[r2SCAN] Bi2WHf6 in P-62m: interband ε2 (3 eV) = 16, interband ε2 (5 eV) = 13
[r2SCAN] IrZr3N in Cmcm, Mössbauer hyperfine parameters of 193Ir: isomer shift against Ir metal (Ir) = 2.12 mm/s
[r2SCAN+rVV10] Na4PoSe in P4/mmm: hole mass (in the ab plane) = 0.76 m_e, hole mass (along c) = 32 m_e
[r2SCAN] Pt6CuSb in P4/mmm: quadrupole coupling size (Sb) = 50.6 MHz, highest NQR line (Sb) = 15.2 MHz
[r2SCAN+U] UK3Si2O8 in P-3m1: mean Bader basin volume (K) = 20.4 Å³, mean Bader basin volume (U) = 15.3 Å³, mean Bader basin volume (Si) = 2.8 Å³, mean Bader basin volume (O) = 17.6 Å³
[r2SCAN+rVV10] UTlSeS2 in Pmmn: electrons per atom (filled shells, Se 4p) = 4.3, band centre from the valence band top (filled shells, Se 4p) = -1.57 eV, electrons per atom (filled shells, S 3p) = 4.3, band centre from the valence band top (filled shells, S 3p) = -2.87 eV
[r2SCAN+rVV10] K3La3USe8 in R-3m: distance to the next valence band of its spin = 0.03 eV
[r2SCAN] Pu3PdCs2O12 in C2/m: mean electron effective mass = 2.80 electron masses